When Ba3ScSe3Te2 in P6_3/mcm is calculated with r²SCAN+rVV10 (remark: metallic, and in good metals electrons carry most of the heat), the average sound velocity v_m is 2.00 km s⁻¹, the fastest elastic wave speed in any crystal direction is 3.57 km s⁻¹, the minimum acoustic velocity v_min over all propagation directions is 1.54 km s⁻¹, the longitudinal acoustic impedance of the polycrystalline aggregate is 18.5 MRayl and the Cahill's glass limit of the phonon thermal conductivity at 300 K is 0.38 W m-1 K-1.
When MgN2Ti in R-3m is calculated with r2SCAN meta-GGA, the average sound velocity v_m is 6.94 km s⁻¹, the fastest elastic wave speed in any crystal direction is 10.90 km s⁻¹, the minimum acoustic velocity v_min over all propagation directions is 5.55 km s⁻¹, the longitudinal acoustic impedance of the polycrystalline aggregate is 43.5 MRayl and the Cahill's glass limit of the phonon thermal conductivity at 300 K is 1.71 W m-1 K-1.